DFT results

Task: estimate the PET-OMAD-S (machine-learned potential) result for Zn5SSe4 (space group No. 160).
Answer: volume 22 Å³ per atom

Task: estimate the HISS result for RuNi2Ge3 (space group P4/mmm).
Answer: density of states within about 0.2 eV of the Fermi level 0.184 states/eV per atom

Q: What does MACE-MPA-0 (machine-learned potential) give for CrPb4 (space group No. 229) (remark: not the ground state)?
A: The volume is 30 Å³ per atom.

Task: estimate the B1WC result for rutile HfO2.
Answer: calculated band gap 5.4 eV
In the lab, HfO2 (monoclinic, P21/c) shows a band gap of 5.7 eV.

Task: estimate the DFT (PBEsol) result for CoNi7 (space group No. 65) (remark: doubtful: it relaxed to a cell whose proportions differ from the given one's by over 8%).
Answer: density of states within about 0.4 eV of the Fermi level 1.387 states/eV per atom, spin polarisation near the Fermi level -68.83 %, shear modulus (Hill average) 113.5 GPa, Young's modulus (Hill average) 292.7 GPa, highest zone-centre vibration of the computed cell 310.9 cm⁻¹ and largest spin moment on one atom 1.768 μB

Q: What does SCAN+rVV10 give for CdZnO2 (space group No. 26)?
A: The calculated band gap is 0.3 eV.

Q: What does MACE-MPA-0 (machine-learned potential) give for Sc3GaC (space group No. 194)?
A: The lowest optical phonon at the zone centre (negative if imaginary) is 65.99 cm⁻¹.

Q: What does QSGW give for rhombohedral NaN3?
A: The calculated band gap is 8.4 eV.

Task: estimate the SevenNet-l3i5 (machine-learned potential) result for In2PtAg (space group No. 123) (remark: doubtful: it relaxed to a cell whose proportions differ from the given one's by over 8%).
Answer: volume 19 Å³ per atom

Task: estimate the hybrid DFT (HSE06) result for CaYZn4 (space group No. 71) (remark: without LO-TO splitting).
Answer: top optical phonon 205 cm⁻¹

Q: What does hybrid DFT (HSE06) give for Nb4Mo3Ir (space group No. 47)?
A: The calculated band gap is 0.0 eV.

Q: What does hybrid DFT (HSE06) give for NbFeNiSi2 (space group No. 119)?
A: The lowest optical phonon at the zone centre (negative if imaginary) is 145.1 cm⁻¹.

Q: What does PET-MAD-S 1.6+D3(BJ) (machine-learned potential) give for InSe (space group No. 12) (biaxial ε_∥ = +1.5%, (100) plane) (remark: doubtful: it relaxed to a cell whose proportions differ from the given one's by over 8%)?
A: The energy relative to the unstrained cell is 1.892 meV/atom and the mean in-plane stress, positive in tension is 0.755 GPa.

Task: estimate the hybrid DFT (HSE06) result for Hf2TiSiC4 (space group P3m1).
Answer: energy of formation -0.2 eV per atom

Task: estimate the DFT (PBEsol) result for CaY2SnO6 (space group No. 146).
Answer: lowest optical phonon at the zone centre (negative if imaginary) 148.0 cm⁻¹, mean electronic relative permittivity 4.112, long-wavelength refractive index (mean over directions) 2.028 and birefringence (extraordinary less ordinary index) -0.058

Q: What does r2SCAN+rVV10 give for HfAg5 (space group No. 123)?
A: The density of states within about 0.4 eV of the Fermi level is 0.486 states/eV per atom.